Computed values

r2SCAN+rVV10 predicts that GaMe3 adsorbed on Ir(111), with a quarter layer of O in fcc hollows (2×2) (coverage 0.98 per nm², intact) (remark: at best metastable, as a reacted form is lower in r2SCAN+rVV10) has a shortest bond length between an H atom of the adsorbate and an Ir atom of the surface of 2.15 Å, a maximum adsorption-induced Ga–C bond length change of 0.037 Å and a maximum adsorption-induced C–H bond length change of 0.028 Å.